Simulation summary

amorphous SiO<sub>2</sub> surface bearing 4.1 OH groups per nm², reaction O-[C2H6ClSi]* + MoO2Cl2 → O-MoOCl2(O[C2H6ClSi])* at a full inhibitor layer of dichlorodimethylsilane (bound by SiMe2Cl2 + H* → SiC2H6Cl* + HCl; 2.8 per nm²), less one molecule per cell,, cell footprint 1.45 nm², gas pressure set to 10 Pa; transition-state theory on r²SCAN+rVV10 (remark: not checked against measurements; an unconfirmed saddle; one patch of a glass that a learned potential made; the product can fall back, so it assumes a further step that takes 1 s; the slab has a lower form; with estimated vibrations); log₁₀ of the net reaction rate per surface site (s⁻¹) at 250 °C, side reactions ignored -12.3; log₁₀ of the net reaction rate per surface site (s⁻¹) at 400 °C, side reactions ignored -10.0; log₁₀ of the net reaction rate per surface site (s⁻¹) at 550 °C, side reactions ignored -10.5
clean W(110) surface, reaction HfCp(NMe2)3 → Hf(C5H5)(NMe2)2* + NMe2* (HfCp(NMe2)3 = (cyclopentadienyl)tris(dimethylamido)hafnium) at a full inhibitor layer of diethyl sulfide (bound by Et2S → C2H5S* + C2H5*; 2.7 per nm²), cell footprint 1.48 nm², gas pressure set to 10 Pa; transition-state theory on rev-vdW-DF2//r²SCAN+rVV10 (remark: not checked against measurements; a product has no bond to the surface, and might desorb; from a constrained structure, not a true saddle; the inhibitors move aside, over an unknown barrier; the product can fall back, so it assumes a further step that takes 1 s; with estimated vibrations); log₁₀ of the net reaction rate per surface site (s⁻¹) at 150 °C, side reactions ignored -35.4; log₁₀ of the net reaction rate per surface site (s⁻¹) at 250 °C, side reactions ignored -32.5; log₁₀ of the net reaction rate per surface site (s⁻¹) at 350 °C, side reactions ignored -30.5
clean Ru(0001) surface, reaction C6H6N* + H2O → aniline + OH* at a full inhibitor layer of aniline (bound by aniline → C6H6N* + ½ H2; 1.9 per nm²), cell footprint 1.57 nm², gas pressure set to 10 Pa; transition-state theory on optB88-vdW//r²SCAN+rVV10 (remark: r2SCAN+rVV10 missed its lab check on layers' densities and losses; the loss may only thin the layer); log₁₀ of the net reaction rate per surface site (s⁻¹) at 150 °C, side reactions ignored -12.2; log₁₀ of the net reaction rate per surface site (s⁻¹) at 250 °C, side reactions ignored -8.4; log₁₀ of the net reaction rate per surface site (s⁻¹) at 350 °C, side reactions ignored -5.8; log₁₀ of the net reaction rate per surface site (s⁻¹) at 450 °C, side reactions ignored -3.9
amorphous Si<sub>3</sub>N<sub>4</sub> surface with 4.3 NH<sub>2</sub> nm⁻² and 4.3 NH nm⁻², reaction NH2* + Hhfac → hfac* + NH3 (Hhfac = hexafluoroacetylacetone (enol)), cell footprint 1.16 nm², gas pressure set to 10 Pa; transition-state theory on r²SCAN+rVV10 (remark: this method missed its lab check on sticking probabilities; a lower path may exist; its edge-sharing tetrahedra may be unusually reactive; one patch of a glass that a learned potential made; the slab has a lower form); log₁₀ of the net reaction rate per surface site (s⁻¹) at 150 °C, side reactions ignored -1.6; log₁₀ of the net reaction rate per surface site (s⁻¹) at 250 °C, side reactions ignored -1.6; log₁₀ of the net reaction rate per surface site (s⁻¹) at 350 °C, side reactions ignored -1.5; log₁₀ of the net reaction rate per surface site (s⁻¹) at 450 °C, side reactions ignored -1.5